Computed values

| Formula | Space group | Theory | Result |
|---|---|---|---|
| AgBe2InTe4 | I-4 | r2SCAN+rVV10 | net spin moment 0.00 μ_B/atom |
| Cs3FeI3Br2F | Pc | HSE06 | computed energy gap 2.32 eV |
| SrLa3SbSe4 | P2_1/m | r2SCAN | volume per atom 30.8 Å3/atom |
| Zr2Ta3Zn2 | Cmmm | the learned potential PET-MAD, at its own relaxed structure and not DFT's | V0 (MLIP-relaxed structure) 18.23 Å3/atom; MLIP formation energy (MLIP-relaxed structures) -0.082 eV per atom; MLIP energy above competing phases (MLIP-relaxed structures) 111 meV per atom |
| Ca3LaGaSb4 | Cmcm | r2SCAN | net spin moment 0.00 μ_B/atom |
| La4Co3IO14 | P1 | r2SCAN+U | bulk modulus B 131 GPa |
| Rh2Pd3Bi4 | P2_1/m | r2SCAN+rVV10 | ρ_calc 12.37 g cm⁻³; energy above the convex hull of competing phases 29 meV per atom; energy of cohesion 4.13 eV per atom; total density of states (TDOS) at EF 0.49 per eV per atom |
| O-form phosphorus pentoxide | - | r2SCAN+rVV10 | net spin moment 0.00 μ_B/atom |